Q: What does rev-vdW-DF2//PBE0-D3(BJ) give for the gas-phase reaction AlH2(CH3) → AlH(CH2) + H2 (remark: the same calculation in ωB97M-V missed its lab check on main-group barriers)?
A: The activation enthalpy at 298 K (one step) is 257.2 kJ/mol.

Task: estimate the ωB97M-V/C-PCM//B3LYP-D4 result for the aqueous cleavage of the Si-N bond of Si(OSiH3)3-NHSiH3 (a cluster model of silicon oxynitride) by HF (3 further explicit waters, etchant at 1 mol/L, associative path) (remark: this method missed its lab check).
Answer: Gibbs energy of the reactant complex relative to the separated reactants (25 °C) 35.0 kJ/mol, Gibbs energy of the first transition state relative to the separated reactants (Si-F forms and H transfer, 25 °C) 66.1 kJ/mol, Gibbs energy of the first intermediate relative to the separated reactants (adduct, 25 °C) 63.1 kJ/mol, Gibbs energy of the second transition state relative to the separated reactants (H transfer, 25 °C) 61.2 kJ/mol, Gibbs energy of the second intermediate relative to the separated reactants (adduct, 25 °C) 0.8 kJ/mol and Gibbs energy of the third transition state relative to the separated reactants (Si-N breaks, 25 °C) 16.9 kJ/mol

Q: What does LDA on r2SCAN geometries give for 1/2[1-10](001) slip in TiSi2 (Fddd, no. 70) (interplanar spacing at the slip plane 2.13 Å, lattice parameters b < a < c) (remark: not checked against measurements)?
A: The unstable stacking fault energy (also relaxed sideways) is 1327 mJ/m².

Q: What does HSE06 give for interstitial Si in rutile MgF2 (P42/mnm) (with the pure elements as reservoirs) (remark: a lower state may be missing; not checked against measurements)?
A: The formation energy with Fermi level in mid gap is 3.99 eV, the most stable charge with Fermi level in mid gap is 2 e, the formation energy with Fermi level at valence band top (charge +4) is -14.56 eV, the formation energy with Fermi level at valence band top (charge +2) is -5.47 eV, the formation energy with Fermi level at valence band top (charge +1) is 1.12 eV and the formation energy with Fermi level at valence band top (charge 0) is 8.06 eV.

Task: estimate the optB88-vdW//rev-vdW-DF2 result for the surface reaction N(CH3)2* → CH3NCH2* + H* on the Si-terminated PtSi(011) surface (axes b < a < c) (remark: the same calculation in rev-vdW-DF2 missed its lab check).
Answer: activation barrier from the adsorbed reactant 0.81 eV

Q: What does HSE06-D3(BJ)//r2SCAN+rVV10 give for the reaction Mo(C6H6)2 → Mo(C6H6)* + C6H6 at a full inhibitor layer of aniline (bound by aniline + OH* → C6H6N* + H2O; 4.5 per nm²), less one molecule per cell, on a-Al2O3 with an OH site density of 7.2 sites/nm² (in-plane cell area 1.11 nm²) (remark: not checked against measurements; from a constrained structure, not a true saddle; one patch of a glass that a learned potential made; the constraint may raise the top; the slab has a lower form)?
A: The activation barrier (from the adsorbed state) is 5.01 eV.

Q: What does r2SCAN + a Boltzmann size-effect model give for LiPdIn2 (Fm-3m, no. 225) ((111) surface orientation, in-plane transport direction orthogonal to [10-1], no grain boundaries, purely diffuse surface scattering) (remark: not checked against measurements; its bulk resistivity comes from a calculation that missed its lab check)?
A: The square-wire resistivity at 295 K (5 nm wide) is 34.3 μΩ cm, the square-wire resistivity at 295 K (10 nm wide) is 21.9 μΩ cm and the square-wire resistivity at 295 K (20 nm wide) is 15.6 μΩ cm.

Q: What does RPBE give for Li on Cu's site in θ-CuAl2 (I4/mcm) (remark: not checked against measurements)?
A: The relaxation volume is 1.8 Å³, the slope of the formation energy with tensile biaxial strain in the (001) plane is -26 meV/% and the slope of the formation energy with tensile strain under uniaxial stress along [100] is -8 meV/%.

Task: estimate the transition-state theory on optB88-vdW//r2SCAN+rVV10 result for Mo(CO)6 adsorbed on a full inhibitor layer of methanesulfonic acid (bound by MeSO3H + NH2* → CH3SO3* + NH3; 3.4 per nm²) on non-crystalline Si3N4 with 4.3 surface NH2 and 4.3 surface NH per square nanometer (1.16 nm² periodic slab, gas held at 10 Pa) (remark: not checked against measurements; one patch of a glass that a learned potential made; the slab has a lower form; with estimated vibrations).
Answer: log10 of the equilibrium fractional coverage by the intact molecule, ignoring reactions (250 °C) -5.7

Q: What does r2SCAN+rVV10 give for the etch step CH2F2(g) → CH2F (on 1 O) + F (on 2 Zn) (CH2F2 breaking its C-F bond) on bare amorphous InGaZnO4 (1.16 nm² cell) (remark: not checked against measurements; one patch of a glass that a learned potential made)?
A: The activation barrier (from the adsorbed state) is 1.44 eV, the transition-state energy (relative to the separated reactants) is 0.56 eV and the reverse barrier is 2.31 eV.

Q: What does HSE06 on r2SCAN+rVV10 geometries give for the polar Pca2₁ phase of ZrO2 with 6.25 cat.% Ge (coherent with the (001) plane of the polar phase at -2% biaxial strain, in its own most stable orientation, one SQS supercell (Zr30Ge2O64)) (remark: not checked against measurements)?
A: The highest filled level relative to the polar Pca21 film's (aligned at the anions) is -0.05 eV and the lowest empty level relative to the polar Pca21 film's (aligned at the anions) is -0.06 eV.

Task: estimate the LAK on r2SCAN geometries result for an O atom (bonded to 3 In and 1 Zn at 2.07 to 2.33 Å) in non-crystalline In-Zn oxide of metal composition In:Zn = 2:1 (undefected host, quenched structure no. 2) (remark: such values missed their lab check; a learned potential made the glass).
Answer: quadrupole coupling C_Q of ¹⁷O -2.41 MHz

Task: estimate the PBE0-D3(BJ)//ωB97X-D3(BJ) result for the gas-phase dissociative ionization e⁻ + TaCl4(NEtMe) → TaCl3(NEtMe)⁺ + Cl + 2 e⁻ (remark: not checked against measurements).
Answer: thermochemical threshold energy at 0 K 10.09 eV

Task: estimate the r2SCAN with a full core hole result for the O atom (of those within 4 Å) whose 1s level changes most at an O vacancy (charge 0) in In-Ga-Zn oxide (amorphous, 1:3:2 metal atomic ratio) (remark: such values missed their lab check; a learned potential made the glass).
Answer: onset of the O K-edge absorption (where the cross-section reaches 0.25 Mb, with 1 eV broadening, calibrated to ZnO's measured peak, mean over 16 sites) 532.35 eV, onset of the O K-edge absorption (where the cross-section reaches 0.25 Mb, with 1 eV broadening, calibrated to ZnO's measured peak, lowest of 16 sites) 531.50 eV, onset of the O K-edge absorption (where the cross-section reaches 0.25 Mb, with 1 eV broadening, calibrated to ZnO's measured peak, highest of 16 sites) 532.98 eV, scatter (1σ) of the onset of the O K-edge absorption (over 16 sites) 0.41 eV, onset of the O K-edge absorption (where the cross-section reaches 0.25 Mb, with 1 eV broadening, calibrated to ZnO's measured peak, mean over the 4 sites where it's bonded to 2 Ga and 1 Zn) 532.71 eV and onset of the O K-edge absorption (where the cross-section reaches 0.25 Mb, with 1 eV broadening, calibrated to ZnO's measured peak, mean over the 3 sites where it's bonded to 1 Ga and 3 Zn) 532.12 eV

Task: estimate the RPBE result for Mo6 cluster on Co(0001) (lowest-energy geometry found, no chemical reaction with the support) (remark: the same calculation in r2SCAN+rVV10 missed its lab check; a larger cell may hold a lower, longer shape; rests on an intact structure that is metastable against reacting with the surface).
Answer: binding energy per atom against isolated adatoms (positive if bound) 1.00 eV, energy to detach one atom as an isolated adatom 1.51 eV, energy per atom relative to the bulk metal 1.24 eV, binding energy per atom against free atoms (positive if bound) 4.41 eV, energy to split into adsorbed clusters of 4 and 2 atoms 1.37 eV and energy to split into adsorbed clusters of 3 and 3 atoms 1.23 eV

Task: estimate the r2SCAN+rVV10 result for the reaction Si-O + H2O → Si-OH + H-O of one molecule with one Si-O bond in a-Hf2Si2O5N2 (one 1.62 Å bond screened for low saddle-point and product energies, nearest neighbours 3 O plus 1 N for the attacked Si and 2 Si for the leaving O, whose bond angle is 132°) (remark: barely checked against measurements; a learned potential made the glass; other bonds change too; probably about 0.2 eV too low, to judge by coupled cluster on molecules; the search is unsure in glasses with a metal; includes the molecule's move from another atom, where it may react more easily).
Answer: activation barrier (from the molecule's lowest state beside the bond) 1.70 eV

Q: What does r2SCAN+rVV10 give for SiH2I2 adsorbed on a full inhibitor layer of aniline (bound by aniline → C6H6N* + ½ H2; 4.5 per nm²) on clean TiN(100) surface (in-plane cell area 1.78 nm²) (remark: not checked against measurements)?
A: The molecular adsorption energy (negative if bound) is -0.36 eV.

Q: What does r2SCAN+rVV10//rev-vdW-DF2 give for Al(CH2CHCH2)(C2H5)2 adsorbed on the Al/Ni-terminated NiAl(110) surface (remark: the same calculation in rev-vdW-DF2 missed its lab check on binding energies)?
A: The harmonic free energy of adsorption at 10 Pa (200 °C) is -0.31 eV, the harmonic free energy of adsorption at 10 Pa (300 °C) is -0.02 eV and the harmonic free energy of adsorption at 10 Pa (400 °C) is 0.27 eV.

Q: What does harmonic transition-state theory on r2SCAN+rVV10//rev-vdW-DF2 give for N2H4* → NH2NH* + H* on Mo(110) precovered with 10.7 O/nm² (slab cell with a surface area of 1.12 nm²) (remark: the same calculation in rev-vdW-DF2 missed its lab check on clean surfaces' barriers; the layer has a lower arrangement that the search missed; the barrier may be too high, as the path starts above the reactants' lowest state; any barrier to entering the layer is left out)?
A: The log10 of the reaction probability per collision from the gas (300 °C, if the layer doesn't block it) is 0.0.

Task: estimate the r2SCAN+rVV10 result for an unsupported 8-cation-layer ZrO2 (-101) slab cleaved from the monoclinic P21/c phase (1 H2O(ads) per side per cell, cell area 35 Å²) (remark: not checked against measurements; sensitive to the arrangement of H; the k-mesh can miss a band edge).
Answer: ionisation energy (mean of both faces) 6.99 eV, electron affinity (mean of both faces) 2.73 eV and calculated band gap (counting any surface states) 4.26 eV

Task: estimate the ωB97X-D3(BJ) result for gaseous BH3(CO)⁺ (doublet, rearranged, cation of: carbonyltrihydridoboron).
Answer: shortest B-H distance 1.175 Å and B-C distance 1.533 Å

Q: What does r2SCAN give for the 180° polarization domain wall on the (010) plane of orthorhombic Hf0.5Zr0.5O2 (space group No. 29, Pca2_1) (with the tetragonal pattern kept and the polar layers shifted by half a cell, cations ordered in planes that alternate along c, at -3% biaxial strain across the polar axis) (remark: not checked against measurements)?
A: The wall energy is 390.5 mJ/m², the barrier for the whole wall to move one step (with oxygen staying in its cation tetrahedron) is 73.8 mJ/m² and the change in polarization across the wall (with oxygen staying in its cation tetrahedron) is 124.7 μC/cm².

Q: What does rev-vdW-DF2 give for substitutional S at the W site in a freestanding 2H-WS2 monolayer under a compressive biaxial strain of 2% (remark: such values missed their lab check)?
A: The transition level above valence band (+1/0) is -0.05 eV, the transition level below conduction band (+1/0) is 1.93 eV, the transition level relative to the vacuum level (+1/0) is -5.90 eV, the transition level above valence band (0/-1) is 1.33 eV, the transition level below conduction band (0/-1) is 0.55 eV and the transition level relative to the vacuum level (0/-1) is -4.52 eV.

In the lab, HfN (Fm-3m) shows a formation enthalpy of -373.6 kJ/mol, or -1.936 eV/atom (cubic, 298 K).
Q: What does RPBE on r2SCAN geometries give for HfN (Fm-3m, no. 225)?
A: The energy of formation is -1.46 eV per atom.

Q: What does DD-RSH-CAM give for a W interstitial defect in ordered Sc0.125Al0.875N (Cm, no. 8) (chemically ordered alloy)?
A: The distance from the W atom to its nearest neighbour, N (charge +6) is 1.81 Å, the distance from the W atom to its nearest neighbour, N (charge +5) is 1.83 Å, the distance from the W atom to its nearest neighbour, N (charge +4) is 2.00 Å, the distance from the W atom to its nearest neighbour, N (charge +3) is 2.12 Å, the distance from the W atom to its nearest neighbour, N (charge +2) is 2.15 Å and the distance from the W atom to its nearest neighbour, N (charge +1) is 2.27 Å.

Task: estimate the rev-vdW-DF2//r2SCAN+rVV10 result for the reaction O-H* + GaMe3 → O-GaMe2* + CH4 (first ligand exchange) on Si(100)-(2×1), OH + H on every dimer, non-alternating (all OH on the same side of the dimer row) (in-plane supercell area 1.18 nm²) (remark: not checked against measurements).
Answer: adsorption energy before reaction (negative if bound) -0.75 eV, reaction energy (from the separated reactants to the separated products) -1.56 eV and reaction energy (from the separated reactants to the adsorbed products, before desorption) -1.47 eV

Q: What does r2SCAN give for Cl migration by the interstitial mechanism in IrAl (Pm-3m) (at the highest saddle for diffusion in three dimensions, Cl next to 4 Al and 2 Ir) (remark: the real crystal is probably full of vacancies, unlike this ideal one)?
A: The vibrational energy ħω of Cl in the fixed host (lower of two modes across the path) is 51 meV and the vibrational energy ħω of Cl in the fixed host (higher of two modes across the path) is 69 meV.

Q: What does HSE06 on r2SCAN geometries give for a Zn atom (bonded to 5 O; to 4 O without the defect; 3.70 Å from the defect) at an O vacancy holding one H (charge -1; as H on metal; the missing O was bonded to 3 Ga; nearest metals Ga at 1.8 Å, Ga at 2.0 Å, Ga at 2.3 Å, In at 2.8 Å and Ga at 2.9 Å) in In-Ga-Zn oxide (amorphous, 1:4:1 metal atomic ratio) (remark: such values missed their lab check; a learned potential made the glass; metals trap two of the electrons, and in HSE06 such forms are almost never as stable as charge +1; includes a lasting rearrangement of the glass)?
A: The quadrupole coupling C_Q of ⁶⁷Zn is 27.4 MHz.

Task: estimate the B2GP-PLYP-D3(BJ)//ωB97X-D3(BJ) result for the gas-phase dissociation InH2(SMe) → InH2 + SMe (remark: not checked against measurements).
Answer: bond dissociation energy at 0 K 3.12 eV

Task: estimate the r2SCAN result for an O atom (bonded to 2 In and 1 Zn; 3.06 Å from the defect) at an O vacancy holding one H (charge -1; as H on metal; the missing O was bonded to 3 In and 1 Zn; nearest metals Ga at 1.6 Å, In at 1.7 Å, In at 2.4 Å, Zn at 3.0 Å and In at 3.6 Å) in In-Ga-Zn oxide (amorphous, 2:1:1 metal atomic ratio) (remark: not checked against measurements; a learned potential made the glass; metals trap two of the electrons, and in HSE06 such forms are almost never as stable as charge +1; without the cell's charged background, about 0.2 eV higher per unit of positive charge; with the core hole its sign may differ).
Answer: initial-state O 1s binding-energy shift (relative to its element's mean in the defect-free film) -0.91 eV and initial-state O 1s binding-energy shift (relative to the same atom without the defect) -0.57 eV

Task: estimate the r2SCAN on r2SCAN+rVV10 geometries result for a surface Ir atom (bonded to 9 Ir, and to In of the adsorbate; level with the adsorbate-free surface's top heavy atom; one of 3 alike) beside reacted InMe3 (split into CH3In (on Ir) and 2 × CH3 (on Ir)) on clean Ir(111) (coverage 0.98 × 10¹⁴ cm⁻²) (remark: other products may be lower).
Answer: Bader charge of Ir (ground state) -0.22 e, Bader charge of Ir (with the core hole, counting its charge) -0.35 e and range of the initial-state Ir 4f7/2 shifts over the like atoms (highest less lowest) 0.05 eV

Task: estimate the CCSD(T)//ωB97X-D3(BJ) result for the gas-phase electron-impact dissociative ionization e + SnS2 → SnS⁺ + S + 2e (remark: not checked against measurements).
Answer: thermochemical threshold energy at 0 K 11.53 eV